[r²SCAN+rVV10] one Cl2 molecule on free-standing monolayer h-BN with a ten-atom hole (two fused rings) whose 8 rim atoms each carry one H, penetration transition state, optimized defect has two distinct faces, one denoted upper (remark: the molecule can also react with the sheet; within the noise): harmonic wavenumber of the guest with the sheet held still (3rd highest mode) = 89 cm-1, harmonic wavenumber of the guest with the sheet held still (4th highest mode) = 44 cm-1, harmonic wavenumber of the guest with the sheet held still (5th highest mode, negative if imaginary) = -19 cm-1, imaginary wavenumber along the path with the sheet held still = 51 cm-1